nickel monosilicide [Pnma], substitutional tungsten impurity at the silicon site (W_Si) / LAK + defect scattering theory (remark: not checked against measurements) / residual resistivity in the dilute limit (averaged over directions) 44.5 μΩ cm per at.%
cobalt disilicide [Fm3̄m], substitutional phosphorus impurity at the silicon site (P_Si) / r2SCAN + defect scattering theory (remark: not checked against measurements) / residual resistivity in the dilute limit 0.642 μΩ cm per at.%